{"compound": "trinickel silicide (Ni₃Si)", "space_group": "Pm-3m", "system": "vacancy-assisted osmium migration, on the Ni sublattice, in a pair with one Ni vacancy", "method": "r2SCAN", "remark": "not checked against measurements", "solute–vacancy binding enthalpy at 0 K (positive when the pair is bound) [eV]": 0.21}
{"compound": "nickel monoaluminide (NiAl)", "space_group": "Pm-3m", "system": "vacancy-assisted bismuth migration, starting from Bi_Ni + V_Ni, lowest-energy pair with Bi moved to the Al site", "method": "PBEsol on r2SCAN geometries", "remark": "not checked against measurements; may not be converged with the cell's size; the host rearranges differently round the pair and the lone vacancy", "solute–vacancy binding enthalpy at 0 K (positive when the pair is bound) [eV]": 0.72}
{"compound": "VN", "space_group": "P-6m2", "system": "Zr migration by the vacancy mechanism, on V's site, paired with a vacancy of V", "method": "PBEsol on r2SCAN geometries", "remark": "not checked against measurements; a structure wasn't relaxed in its final electronic state", "solute–vacancy binding enthalpy at 0 K (positive when the pair is bound) [eV]": 1.02}
{"compound": "scandium trialuminide (Al₃Sc)", "space_group": "Pm-3m", "system": "vacancy-assisted beryllium migration, on the Al sublattice, in a pair with one Al vacancy", "method": "RPBE on r2SCAN geometries", "remark": "not checked against measurements", "solute–vacancy binding enthalpy at 0 K (positive when the pair is bound) [eV]": -0.05}